Simulation summary

formula & theory & net change in energy since the start [eV] \\
\hline
Si: silicon with 1 Pt and 1 H added, structure d1bf65 & r²SCAN & -0.58 \\